Simulation summary

N₂ on clean Co(0001) (associative (non-dissociative) adsorption at 1.19 nm⁻²) was studied in rev-vdW-DF2, where its shortest adsorbate–surface N–Co distance equals 1.81 angstrom.
Al/Co-terminated CoAl(110) with adsorbed HN(CH₃)₂ was studied in rev-vdW-DF2, where its shortest N-Co distance (adsorbate N, surface Co) equals 2.11 angstrom and its length of the C–N bond in the adsorbed state equals 1.48 angstrom.